DFT results

## AsB₆P₂Sb₃ (P3m1)
PET-OMat-S (machine-learned potential) results
shear modulus (VRH average): 97.75 GPa
modulus of elasticity (Hill average): 229.3 GPa
C11: 251.1 GPa
C12: 57.63 GPa
C13: 31.73 GPa
C33: 308.4 GPa

## Cd3ZnO4 (I4/mmm)
MACE-MPA-0 (machine-learned potential) results
formation enthalpy: -1.19 eV atom⁻¹

## Ta2TiCo9 (P-3m1)
v2-sregTM results
average DOS within approximately ±0.4 eV of the Fermi level: 0.960 states/eV per atom

## Th3P4-type N₄Ti₃
DFT-r2SCAN results
lowest zone-center optical phonon frequency (negative if imaginary): 101.9 1/cm